Simulation summary

We ran r2SCAN shifted to the HSE06 gap on Sr3Ti2O5F4 in I4/mmm and found that its long-wavelength refractive index is 1.97, its high-frequency dielectric constant is 3.88, its refractive index at a wavelength of 589 nm is 2.03, its long-wavelength Δn is 0.155, its birefringence (λ = 589 nm) is 0.189 and its Vd is 21. We ran r2SCAN shifted to the HSE06 gap + spin-orbit coupling on Ac2PbAt2 in R-3m and found that its long-wavelength refractive index is 3.49, its high-frequency dielectric constant is 12.2, its refractive index at a wavelength of 589 nm is 2.89, its long-wavelength Δn is 0.795, its birefringence (λ = 589 nm) is 0.890 and its direct absorption onset at α = 1 μm⁻¹ is 0.65 eV. We ran r2SCAN+rVV10 shifted to the HSE06 gap on C10H12N2O in P-1 and found that its long-wavelength refractive index is 1.82, its high-frequency dielectric constant is 3.30, its refractive index at a wavelength of 589 nm is 1.90, its long-wavelength Δn is 0.625, its birefringence (λ = 589 nm) is 0.781 and its direct absorption onset at α = 1 μm⁻¹ is 3.78 eV. We ran r2SCAN+rVV10 shifted to the HSE06 gap on MgBeTe2 in I-42d and found that its long-wavelength refractive index is 2.45, its high-frequency dielectric constant is 5.99, its refractive index at a wavelength of 589 nm is 2.59, its long-wavelength Δn is 0.019, its birefringence (λ = 589 nm) is 0.022 and its Vd is 14. We ran r2SCAN+U shifted to the HSE06 gap on GaAlVF6 in P312 and found that its long-wavelength refractive index is 1.53, its high-frequency dielectric constant is 2.35, its refractive index at a wavelength of 589 nm is 1.55, its long-wavelength Δn is 0.002, its birefringence (λ = 589 nm) is 0.002 and its Vd is 37. We ran r2SCAN+U shifted to the HSE06 gap on K2ZnCoF6 in P4/mmm and found that its long-wavelength refractive index is 1.49, its high-frequency dielectric constant is 2.23, its refractive index at a wavelength of 589 nm is 1.50, its long-wavelength Δn is 0.003, its birefringence (λ = 589 nm) is 0.004 and its Vd is 80. We ran r2SCAN+rVV10 shifted to the HSE06 gap on Ba2CaNpS6 in P21/c and found that its long-wavelength refractive index is 2.60, its high-frequency dielectric constant is 6.77, its refractive index at a wavelength of 589 nm is 3.21, its long-wavelength Δn is 0.022, its birefringence (λ = 589 nm) is 0.640 and its direct absorption onset at α = 1 μm⁻¹ is 1.77 eV. When Na6Be2O5 in P42/mnm is calculated with r2SCAN shifted to the HSE06 gap, the long-wavelength refractive index is 1.57, the high-frequency dielectric constant is 2.47, the refractive index at a wavelength of 589 nm is 1.60, the long-wavelength Δn is 0.015, the birefringence (λ = 589 nm) is 0.017 and the Vd is 29. When ordered K0.5Na1.5ZrSe3 in C2/m is calculated with r2SCAN+rVV10 shifted to the HSE06 gap, the long-wavelength refractive index is 2.56, the high-frequency dielectric constant is 6.53, the refractive index at a wavelength of 589 nm is 2.91, the long-wavelength Δn is 0.139, the birefringence (λ = 589 nm) is 0.248 and the direct absorption onset at α = 1 μm⁻¹ is 2.55 eV. When NaGaTe2 in I4/mcm is calculated with r2SCAN+rVV10 shifted to the HSE06 gap, the long-wavelength refractive index is 2.89, the high-frequency dielectric constant is 8.34, the refractive index at a wavelength of 589 nm is 3.44, the long-wavelength Δn is 0.334, the birefringence (λ = 589 nm) is 0.362 and the direct absorption onset at α = 1 μm⁻¹ is 2.18 eV. We ran r2SCAN shifted to the HSE06 gap on RbH3Te in Pnnm and found that its long-wavelength refractive index is 2.02, its high-frequency dielectric constant is 4.09, its refractive index at a wavelength of 589 nm is 2.24, its long-wavelength Δn is 0.454, its birefringence (λ = 589 nm) is 0.874 and its direct absorption onset at α = 1 μm⁻¹ is 1.59 eV. We ran r2SCAN shifted to the HSE06 gap on CaLa4Si3O13 in P63 and found that its long-wavelength refractive index is 1.82, its high-frequency dielectric constant is 3.33, its refractive index at a wavelength of 589 nm is 1.85, its long-wavelength Δn is 0.013, its birefringence (λ = 589 nm) is 0.014 and its Vd is 54. When CaLa4Si3O13 (P63/m) is measured, the refractive index is 1.823 (single crystal, along c, Nd-doped laser crystal).